{"formula": "hydroxylated α-cristobalite SiO₂(101) (single silanols, 4.9 OH/nm²)", "case": "band of the Si-O stretch of O bonded to Al and Si (mixed with the Al-O stretch of O bonded to Al and Si; one mode per cell) at the reacting site after the step O-SiMe3* + Al2Me6 → O-Al2Me5* + SiMe4 (earlier: SiMe3(NMe2) binds at O-H and loses NMe2 as HNMe2), in-plane cell area of 1.6 nm²", "xc": "PBEsol", "remark": "the product may have lower forms", "mean bond length ⟨r⟩ of the stretching bonds [angstrom]": 1.597}